Calculated properties

With r²SCAN, we obtain for trigonal TiNb<sub>4</sub>Mo (P-3m1) a ΔE<sub>f</sub> of 0.0 eV per atom.
Calculations on orthorhombic LaScPd<sub>4</sub> (Cmcm) with r²SCAN yield a ΔE<sub>f</sub> of -0.8 eV per atom.
With r²SCAN, we obtain for orthorhombic Ca<sub>3</sub>Ga<sub>2</sub> (Immm) a ΔE<sub>f</sub> of -0.4 eV per atom.
Calculations on tetragonal Ru<sub>4</sub>CuGa<sub>5</sub> (P4/mmm) with r²SCAN yield a ΔE<sub>f</sub> of -0.3 eV per atom.
Calculations on ZnIn6Sn2 (C2/m) with r²SCAN yield a ΔE<sub>f</sub> of 0.1 eV per atom.
Calculations on monoclinic Rb<sub>2</sub>Ag<sub>2</sub>BaCl<sub>6</sub> (C2/m) with r²SCAN+rVV10 yield a ΔE<sub>f</sub> of -1.8 eV per atom.
Calculations on cubic FeBe<sub>4</sub>Al (F-43m) with r²SCAN yield a ΔE<sub>f</sub> of -0.2 eV per atom.
With r²SCAN+rVV10, we obtain for rhombohedral YMgSc<sub>4</sub>Se<sub>8</sub> (R3m) a ΔE<sub>f</sub> of -1.9 eV per atom.
With r²SCAN, we obtain for orthorhombic NdIrGe (Pnma) a ΔE<sub>f</sub> of -0.9 eV per atom.
Calculations on trigonal La<sub>2</sub>Rh<sub>12</sub>Sb<sub>7</sub> (P-3) with r²SCAN yield a ΔE<sub>f</sub> of -0.6 eV per atom.
With r²SCAN, we obtain for orthorhombic Zr<sub>2</sub>TiIr<sub>2</sub>In<sub>3</sub> (Amm2) a ΔE<sub>f</sub> of -0.7 eV per atom.
Calculations on Zr4CoNiAs2 (Pm) with r²SCAN yield a ΔE<sub>f</sub> of -0.9 eV per atom.
With r²SCAN+rVV10, we obtain for monoclinic C<sub>6</sub>H<sub>2</sub>PO<sub>2</sub>F<sub>5</sub> (P2<sub>1</sub>) a ΔE<sub>f</sub> of -1.0 eV per atom.
With r²SCAN, we obtain for monoclinic Li<sub>2</sub>PbIrCl<sub>8</sub> (P2/m) a ΔE<sub>f</sub> of -1.2 eV per atom.
Calculations on Sr2EuCu2NbO8 (I4/mcm) with r²SCAN yield a ΔE<sub>f</sub> of -2.5 eV per atom.
Calculations on LiNiBO3 (P-1) with r²SCAN+U yield a ΔE<sub>f</sub> of -2.1 eV per atom.
With r²SCAN, we obtain for tetragonal Zr<sub>4</sub>NiP (P4/mcc) a ΔE<sub>f</sub> of -0.7 eV per atom.
With r²SCAN+rVV10, we obtain for monoclinic C<sub>7</sub>H<sub>5</sub>CdN<sub>3</sub>S<sub>2</sub> (P2<sub>1</sub>/c) a ΔE<sub>f</sub> of 0.0 eV per atom.
With r²SCAN+U, we obtain for rhombohedral NaLi<sub>2</sub>VF<sub>6</sub> (R3) a ΔE<sub>f</sub> of -3.2 eV per atom.
Calculations on rhombohedral Cs<sub>2</sub>CaP<sub>2</sub>O<sub>6</sub> (R-3m) with r²SCAN yield a ΔE<sub>f</sub> of -2.6 eV per atom.
Calculations on orthorhombic RbLiAmO<sub>3</sub> (Cmcm) with r²SCAN yield a ΔE<sub>f</sub> of -2.4 eV per atom.
With r²SCAN, we obtain for orthorhombic Ba<sub>7</sub>In<sub>4</sub>Ge<sub>9</sub> (Fmm2) a ΔE<sub>f</sub> of -0.6 eV per atom.
Calculations on tetragonal Ca<sub>2</sub>TiRh<sub>5</sub>B<sub>2</sub> (P4/mbm) with r²SCAN yield a ΔE<sub>f</sub> of -0.7 eV per atom.
With r²SCAN, we obtain for monoclinic LaAuGa (C2/m) a ΔE<sub>f</sub> of -0.9 eV per atom.